First-principles data

Cl₂H₅N in No. 44 / HSE06+D3 / lattice constant a: 5.469 Å / lattice constant b: 5.942 Å / lattice constant c: 6.857 Å / density: 1.341 g/cm³ / mean distance to the nearest neighbour: 1.218 Å
As₂BaO₁₁Ta₂ in No. 166, +2.4% equibiaxial strain in (112̄0) / r²SCAN / lattice constant a: 5.537 Å / lattice constant c: 29.65 Å / density: 5.323 g/cm³ / mean distance to the nearest neighbour: 1.829 Å / longest distance from O to its first shell of neighbours: 1.902 Å / strain normal to the (11-20) plane: -1.343 %